Simulation summary

diamond (C), pair made of substitutional O and substitutional O, q = -1, S = 1/2, approximate Cs symmetry
functional: PBEsol on HSE06 geometries
integrated spin density summed over all C sites: 0.87 electrons
integrated spin density summed over all O sites: 0.13 electrons

4H-SiC, pair made of a Sc atom occupying a Si lattice site and a C vacancy, 4H crystal, complex on hexagonal (h) carbon and cubic (k) silicon sites, Q = 0, electron spin 1/2, roughly Cs geometry
functional: HSE06 hybrid DFT
integrated spin density summed over all C sites: 0.25 electrons
integrated spin density summed over all Sc sites: 0.16 electrons
integrated spin density summed over all Si sites: 0.60 electrons